Calculated properties

Calculations on Li4Zn2Al4Si5 [I-4] with r²SCAN yield a ρ_calc of 2.63 g/cc, an E_coh per atom of 3.29 eV atom⁻¹ and a DOS at the Fermi level of 0.10 per eV per atom.

Calculations on Mn3CdS4 [Pmn2_1] with r²SCAN yield a ΔH_f of -1.03 eV atom⁻¹.